Q: What does r²SCAN give for a neutral vacant copper site (VCu) in IrCuZn₆ in Pmm2, No. 25 (32-atom supercell, elemental reference states)?
A: The formation energy E_f is 0.5 eV.